Computed values

1. Ti2MoFe4Sn in No. 123, (103) surface plane: r²SCAN work function 3.9 eV
2. MoCr2Mn2 in I4/mmm, (101) surface: r2SCAN+rVV10 work function 4.0 eV
3. TiMn8Ir5 in No. 65, (131) surface plane: r²SCAN work function 4.3 eV
4. Mn2Al5 in P63/mmc, (21-32) surface: r²SCAN work function 4.2 eV
5. NiO2 in P42/mnm, (210) surface: r²SCAN work function 6.8 eV
6. Li2Hf2RhPtAlSn in No. 160, (11-20) surface plane: r²SCAN work function 3.3 eV
7. NiGa in P213, (210) surface, no spin: GGA-PBEsol work function 4.7 eV
8. Co2BeGe in P-6m2, (11-23) surface: r²SCAN work function 4.6 eV
9. W2B (tungsten hemiboride) in No. 140, (112) surface plane: GGA-PBEsol work function 4.3 eV
10. HfSb in No. 198, (100) surface plane: GGA-PBEsol work function 4.0 eV
11. Co2AsP in No. 11, (10-1) surface plane: r²SCAN work function 5.3 eV
12. LiO2 (lithium superoxide) in No. 166, (01-15) surface plane: r²SCAN work function 5.4 eV